transition-state theory on HSE06-D3(BJ)//r2SCAN+rVV10 with a CCSD(T) cluster correction predicts that the reaction O-Si(OEt)3* + N2H4 → O-Si(OEt)2(NHNH2)* + EtOH (co-reactant's ligand exchange; following O-H* + Si(OEt)4 → O-Si(OEt)3* + EtOH; the grafted Si is bonded to one O of the surface) on α-cristobalite SiO2(101) with 4.9 single silanols per nm² (1.63 nm² cell) (remark: r2SCAN+rVV10 missed its lab check on barriers; a higher saddle may lie on the way) has a log10 of the rate of crossing the barrier in s⁻¹ (from the gas at 1 Torr, per free site, 100 °C) of -8.3, a log10 of the rate of crossing the barrier in s⁻¹ (from the gas at 1 Torr, per free site, 200 °C) of -6.4, a log10 of the rate of crossing the barrier in s⁻¹ (from the gas at 1 Torr, per free site, 300 °C) of -5.2, a log10 of the rate of crossing the barrier in s⁻¹ (from the gas at 1 Torr, per free site, 400 °C) of -4.4, a log10 of the rate constant of crossing the barrier in s⁻¹ (from the adsorbed state, 100 °C) of -7.9 and a log10 of the rate constant of crossing the barrier in s⁻¹ (from the adsorbed state, 200 °C) of -3.9. rev-vdW-DF2 gives the band of the Hf-O stretch of OH bonded to two Hf (mixed with the bend of OH bonded to two Hf; antisymmetric Hf-O stretch of O bonded to four Hf; the lower in wavenumber of 2 such; one mode per cell) at the reacting site before the step O-H* + O-Hf(OH)3* → (O)2Hf(OH)2* + H2O (earlier: HfCl4 binds at O-H and loses Cl as HCl, then H2O replaces the grafted group's Cl with OH, releasing HCl (three times)) on hydroxylated (-111) surface of monoclinic HfO₂ with 2.3 terminal OH/nm² and 2.3 bridging OH/nm² (simulation cell of 1.3 nm²) a mean length of the stretching bonds of 2.186 Å. r2SCAN ΔSCF gives an added O atom (bonded to 1 Al at 1.70 Å and 1 Ti at 1.75 Å with an angle of 119°; 1.7 Å into the amorphous Al2O3 from the electrode's outer plane) at interstitial O (1.7 Å into the amorphous Al2O3 from the electrode's outer plane) in a stack of metal-insulator-metal stack (amorphous Al₂O₃, TiN(001) electrodes, O excess of 5.2 atoms/nm²) (remark: atoms' shifts narrowly missed their lab check; one small model of the interface; the stack has a lower, rebuilt form; includes a wider rearrangement of the stack; atoms move off their sites; the shift's zero is unsure by a few tenths of an eV) a core-level O 1s binding-energy shift (relative to the mean line 3 to 5.5 Å from the metal in the amorphous Al2O3 without the defect) of -1.07 eV. r2SCAN+rVV10 predicts that an intralayer Mo interstitial in free-standing monolayer MoSi₂N₄ has a most stable charge with Fermi level in mid gap of 0.00 e. PBEsol ΔSCF on HSE06 geometries gives an O atom (bonded to 2 Si at 1.69 to 1.73 Å, 1 Zr at 2.47 Å and 1 Hf at 2.82 Å; 2.5 Å from the defect's centre; 0.3 Å into the amorphous SiO2 from the interface) at an O vacancy (charge +2; 0.4 Å into the orthorhombic Hf0.5Zr0.5O2 from the interface) in a stack of orthorhombic Hf0.5Zr0.5O2(100) on amorphous SiO2 (remark: atoms' shifts narrowly missed their lab check; one small model of the interface; the alloy is an ordered stand-in; includes this model's interface dipole) a core-level O 1s binding-energy shift (relative to the mean line inside the orthorhombic Hf0.5Zr0.5O2 without the defect) of 2.71 eV, an initial-state part of the O 1s shift (relative to the mean line inside the orthorhombic Hf0.5Zr0.5O2 without the defect) of 1.75 eV and a final-state (screening) part of the O 1s shift (relative to the mean line inside the orthorhombic Hf0.5Zr0.5O2 without the defect) of 0.96 eV. HSE06 predicts that N on O's site next to N on O's site in InGaZnO4 in P2/m (Ga and Zn ordered in rows, charge +1, spin 1/2, on the O site with 2 Ga and 2 Zn at a mean 1.99 Å and the O site with 2 Ga and 2 Zn at a mean 1.99 Å, about C2h symmetry, nucleus: O with 2 Ga at 1.88 to 2.16 Å and 2 Zn at 1.97 to 1.99 Å, 3.32 Å from the atom with the most spin, mean of 4 alike) (remark: the sign means little, as η is near 1) has a quadrupole coupling eQVzz/h of ¹⁷O of 2.56 MHz and a field-gradient asymmetry η of 0.93. transition-state theory on HSE06-D3(BJ)//r2SCAN+rVV10 predicts that the etch step (*N)2SiF2 + HF(g) → (*N)SiF3 + *NH (HF breaking the Si-N back bond; once the site has reacted with 1 HF) on (10-10) face of beta-Si₃N₄ carrying 4.5 NH₂ and 4.5 NH groups per square nanometer (in-plane cell area of 1.32 nm²) (remark: r2SCAN+rVV10 missed its lab check on barriers) has a log10 of the rate of crossing the barrier in s⁻¹ (from the gas at 1 Torr, per free site, 250 °C) of -8.4, a log10 of the rate of crossing the barrier in s⁻¹ (from the gas at 1 Torr, per free site, 600 °C) of -4.1, a log10 of the rate constant of crossing the barrier in s⁻¹ (from the adsorbed state, 25 °C) of -20.8, a log10 of the rate constant of crossing the barrier in s⁻¹ (from the adsorbed state, 250 °C) of -6.7 and a log10 of the rate constant of crossing the barrier in s⁻¹ (from the adsorbed state, 600 °C) of 0.8. LAK on r2SCAN geometries gives β-Ga₂O₃ (space group C2/m) doped with 6.3×10²⁰ cm⁻³ Ti substituting for 1.67% of the Ga (periodic supercell, dopant charge state q = 0, site next to 6 O, undoped r2SCAN cell parameters, SOC not included) (remark: not checked against measurements; dopant states pin the Fermi level, so the carrier count is an estimate) a share of the conduction band edge on Ti of 2.5 % and a spin splitting of the conduction band edge (minority minus majority) of 0.009 eV. r2SCAN+rVV10 gives the band of the antisymmetric N-C stretch of CH3 bonded to N (mixed with the bend of OH bonded to two Al; rock of CH3 bonded to N; one mode per cell) at the reacting site before the step O-H* + O-SiMe2(NMe2)* → (O)2SiMe2* + HNMe2 (earlier: SiMe2(NMe2)2 binds at O-H and loses NMe2 as HNMe2) on hydroxylated alpha-Al₂O₃ (0001) carrying 15.3 × 10¹⁴ bridging OH/cm² (simulation cell of 1.4 nm²) (remark: such values missed their lab check in r2SCAN+rVV10) a harmonic wavenumber of 1199 cm-1. PBEsol on HSE06 geometries predicts that tellurium on the oxygen site (Te_O) in baddeleyite (zirconia) (charge -1, spin 1/2, on the O site with 3 Zr at a mean 2.09 Å, about C1 symmetry, nucleus: Zr with 7 O at 2.06 to 2.26 Å, 3.22 Å from the atom with the most spin) (remark: not checked against measurements) has a quadrupole coupling eQVzz/h of ⁹¹Zr of -32.1 MHz. harmonic transition-state theory on rev-vdW-DF2 gives MoOF₄* dissociation to MoF₄* + O* on O/Mo(110) with an initial coverage of 10.7 O atoms/nm² (A = 1.12 nm²) (remark: this method missed its lab check on clean surfaces' barriers; the layer rearranges into a higher form than its reference, and a lower one may exist; an adsorbed state may be short-lived; the layer has a lower arrangement that the search missed; may be too fast, as any rise to the separated fragments isn't counted) a log10 of the forward rate constant in s⁻¹ (200 °C) of 3.8, a log10 of the forward rate constant in s⁻¹ (300 °C) of 5.3 and a log10 of the forward rate constant in s⁻¹ (400 °C) of 6.4. HSE06-D3(BJ)//r2SCAN+rVV10 gives the etch step (*Ge)(*Si)(*SiF)GeF + HF(g) → (*Ge)(*Si)GeF2 + *SiHF (HF breaking the Ge-Si dimer bond) on (100)-oriented Si₀.₅Ge₀.₅ with a 2×1 surface whose dimer atoms each carry one F (Ge bound before reaction to one F (1.75 Å), two Si (2.40 and 2.47 Å) and another Ge (2.44 Å), of which the 2.47 Å bond breaks, 1.22 nm² in-plane cell) (remark: r2SCAN+rVV10 missed its lab check on barriers; one random arrangement of the alloy) an activation barrier (from the adsorbed state) of 1.72 eV, a transition-state energy (relative to the separated reactants) of 1.25 eV and a reverse barrier of 1.88 eV. ωB97M-V//ωB97X-D3(BJ) gives the gas-phase dissociation YCl2(NiPr2)⁻ (rearranged) → YCl(NiPr2) + Cl⁻ (remark: not checked against measurements) a dissociation energy at 0 K of 2.75 eV. r2SCAN+rVV10 gives a surface Ru atom (bonded to 9 Ru, and to O of the adsorbate; 1.2 Å below the adsorbate-free surface's top heavy atom) beside the adsorbed product of the step MeOH → OMe* + H* (MeOH dissociates at a bond to H) on Ru(0001) slab with an ordered (2×2) overlayer of O adatoms in threefold hcp positions (¼ monolayer) (adsorption density 0.99 nm⁻²) (remark: the product may have lower forms) a shortest bond length Ru-Ru of 2.56 Å, a longest bond length Ru-Ru of 2.73 Å and a bond length Ru-O (to the adsorbate) of 2.12 Å. r2SCAN gives an In atom (bonded to 6 O; 3.41 Å from the defect) at an O vacancy holding one H (charge +1; as H on metal; the missing O was bonded to 1 In and 2 Ga; nearest metals Ga at 2.0 Å, In at 2.1 Å, Ga at 2.2 Å, Ga at 3.1 Å and In at 3.6 Å) in amorphous InGaZnO_x (In/Ga/Zn molar ratio 1/4/1) (remark: such values missed their lab check, which had only other elements; a learned potential made the glass) a quadrupole coupling C_Q of ¹¹⁵In of -113 MHz and a field-gradient asymmetry η of 0.83. HSE06 on r2SCAN geometries predicts that an O atom (bonded to 2 Ga and 1 Zn; 2.72 Å from the defect) at an O vacancy holding two H (charge 0; as two H on metals; the missing O was bonded to 2 Ga and 1 Zn; nearest metals Ga at 1.7 Å, Ga at 2.0 Å, Zn at 2.4 Å, Zn at 3.0 Å and Zn at 3.3 Å) in amorphous Ga-Zn-O with Ga:Zn = 1:1 (remark: such values missed their lab check; a learned potential made the glass) has a quadrupole coupling C_Q of ¹⁷O of 4.79 MHz.